Computed values

- Cd2HgSSe2 (space group P3m1): r²SCAN a-axis lattice constant 4.288 Å, length of lattice vector c 10.51 Å
- TaWS3Te, Br on the Te site (Br_Te) in a sheet, 1 out of 6: r²SCAN a-axis lattice constant 3.283 Å, cell parameter along the b axis 5.802 Å, geometric thickness (center to center of the outermost atoms) 3.655 Å, average bond length at the dopant site (3 nearest neighbors) 2.641 Å, relative change in area per atom 0.266 %
- TiWO3 (space group C2/m): r²SCAN a-axis lattice constant 11.41 Å, cell parameter along the b axis 2.805 Å, length of lattice vector c 7.050 Å, theoretical density 8.782 g/cc, average nearest-neighbor distance 1.992 Å, β (conventional cell) 110.3 deg
- MgLaRu (space group P31m): r²SCAN a-axis lattice constant 7.295 Å, length of lattice vector c 4.297 Å
- MgYAu2 (space group P6_3/mmc): r²SCAN a-axis lattice constant 4.636 Å, length of lattice vector c 9.041 Å
- Si4CSn3 (space group Cm): r²SCAN a-axis lattice constant 6.869 Å, cell parameter along the b axis 3.957 Å, length of lattice vector c 13.24 Å, theoretical density 4.435 g/cc, average nearest-neighbor distance 2.341 Å, average distance from C to its 4 nearest neighbors 2.334 Å
- LuPt2Si2 (space group P4/nmm), Hf on the Lu site (Hf_Lu), 1 out of 8: r²SCAN a-axis lattice constant 4.088 Å, length of lattice vector c 9.963 Å, average bond length at the dopant site (16 nearest neighbors) 3.157 Å, volume change per atom -0.569 %
- ε-FeSi (space group P213), Ni substituting for Fe, 1 in 16: PBEsol a-axis lattice constant 4.407 Å, average bond length at the dopant site (13 nearest neighbors) 2.531 Å, volume change per atom 0.226 %
- HfTaSnS6 (space group P3m1): r2SCAN+D3(BJ) a-axis lattice constant 3.553 Å, length of lattice vector c 17.72 Å
- CoCu4 (space group R-3m): r²SCAN a-axis lattice constant 2.507 Å, length of lattice vector c 31.27 Å, theoretical density 9.166 g/cc, average nearest-neighbor distance 2.507 Å, shortest interatomic contact 2.507 Å
- CaHfO3 (space group Cmcm), Na substituting for Ca (4-fold site), 1 in 8: r²SCAN a-axis lattice constant 7.956 Å, cell parameter along the b axis 8.019 Å, length of lattice vector c 8.053 Å, average bond length at the dopant site (4 nearest neighbors) 2.390 Å, volume change per atom -0.149 %
- MgCd2Te3 (space group Cc), Ga on the Cd site (Ga_Cd) (site 2 of 2), 1 out of 12: r²SCAN a-axis lattice constant 7.984 Å, cell parameter along the b axis 13.85 Å, length of lattice vector c 8.001 Å, average bond length at the dopant site (4 nearest neighbors) 2.801 Å, volume change per atom 0.001 %
- cubic cadmium peroxide (space group Pa-3), N on the O site (N_O), 1 out of 16: r²SCAN a-axis lattice constant 5.333 Å, d_avg (doped site to nearest atom) 1.392 Å, volume change per atom 0.084 %
- In2GaSe3 (space group C2/m): r2SCAN+D3(BJ) a-axis lattice constant 11.22 Å, cell parameter along the b axis 3.970 Å, length of lattice vector c 14.90 Å
- LaCo4B (space group P6/mmm), Gd on the La site (Gd_La) (18-fold site), 1 out of 6: PBEsol a-axis lattice constant 5.035 Å, length of lattice vector c 6.741 Å, average bond length at the dopant site (18 nearest neighbors) 2.871 Å, volume change per atom -0.753 %
- TiCoPtAl (space group I-4m2): PBEsol a-axis lattice constant 3.903 Å, length of lattice vector c 7.030 Å
- Co3Sn7 (space group Im-3m), Sb substituting for Sn (7-fold site), 1 in 28: r²SCAN a-axis lattice constant 9.176 Å, average bond length at the dopant site (7 nearest neighbors) 2.832 Å, volume change per atom 0.305 %
- Cu2ZnGeTe4 (space group I-4), Cd substituting for Cu (site 2 of 2), 25% Cd: r²SCAN a-axis lattice constant 6.160 Å, length of lattice vector c 12.13 Å, average bond length at the dopant site (4 nearest neighbors) 2.826 Å, volume change per atom 5.802 %
- In2Al3Sb5 (space group I-4m2), P on the Sb site (P_Sb) (site 2 of 3), 1 out of 15: r²SCAN a-axis lattice constant 4.435 Å, length of lattice vector c 31.43 Å, average bond length at the dopant site (4 nearest neighbors) 2.521 Å, volume change per atom -2.208 %
- ZnBF5 (space group C2/c), Ag substituting for Zn, 1 in 4: HSE06 a-axis lattice constant 7.228 Å, cell parameter along the b axis 8.267 Å, length of lattice vector c 7.233 Å, average bond length at the dopant site (2 nearest neighbors) 2.003 Å, volume change per atom 4.263 %
- CuCNS (space group P63mc), Zr substituting for Cu, 1 in 8: r²SCAN a-axis lattice constant 3.817 Å, length of lattice vector c 11.12 Å, d_avg (doped site to nearest atom) 2.132 Å, volume change per atom 3.394 %
- HfNb2P (space group Cmcm): r²SCAN a-axis lattice constant 3.511 Å, cell parameter along the b axis 9.903 Å, length of lattice vector c 8.017 Å
- Pt5AuZn2 (space group Pbam): r²SCAN a-axis lattice constant 5.527 Å, cell parameter along the b axis 11.06 Å, length of lattice vector c 3.942 Å
- Cu3Si (tricopper silicide) (space group P6_3/mmc): r²SCAN a-axis lattice constant 5.139 Å, length of lattice vector c 4.077 Å, theoretical density 7.792 g/cc, average nearest-neighbor distance 2.514 Å, shortest interatomic contact 2.514 Å
- D019 WCo3 (space group P63/mmc), Zn substituting for W, 16.7% Zn: PBEsol a-axis lattice constant 5.029 Å, length of lattice vector c 4.044 Å, average bond length at the dopant site (12 nearest neighbors) 2.523 Å, volume change per atom -0.684 %
- K2HfTaO6 (space group Fm-3m), Y substituting for K, 1 in 8: r²SCAN a-axis lattice constant 8.112 Å, average bond length at the dopant site (12 nearest neighbors) 2.762 Å, volume change per atom -1.081 %
- HfMnPd6 (space group P6_3/mmc), Cr on the Mn site (Cr_Mn), doped with 16.7% chromium: PBEsol a-axis lattice constant 5.539 Å, length of lattice vector c 8.993 Å, average bond length at the dopant site (12 nearest neighbors) 2.753 Å, volume change per atom -0.087 %
- Ca2Pt3CuAl4 (space group C222), Cd on the Al site (Cd_Al) (site 1 of 3), 1 out of 12: r²SCAN a-axis lattice constant 6.122 Å, cell parameter along the b axis 6.140 Å, length of lattice vector c 10.01 Å, average bond length at the dopant site (4 nearest neighbors) 2.699 Å, volume change per atom 1.396 %
- Ta4AuSiC2 (space group P-6m2): r²SCAN a-axis lattice constant 3.201 Å, length of lattice vector c 12.86 Å
- Mg4YAg (space group Pmma): r²SCAN a-axis lattice constant 8.796 Å, cell parameter along the b axis 4.121 Å, length of lattice vector c 7.688 Å
- Ge3Si (space group P21/m): HSE06 a-axis lattice constant 6.530 Å, cell parameter along the b axis 3.957 Å, length of lattice vector c 6.852 Å, theoretical density 4.613 g/cc, average nearest-neighbor distance 2.415 Å, β (conventional cell) 90.02 deg
- Ruddlesden–Popper Sr4Ti3O10, Zr on the Sr site (Zr_Sr) (9-fold site), doped with 12.5% zirconium: r²SCAN a-axis lattice constant 3.907 Å, length of lattice vector c 28.09 Å, average bond length at the dopant site (9 nearest neighbors) 2.461 Å, volume change per atom -0.050 %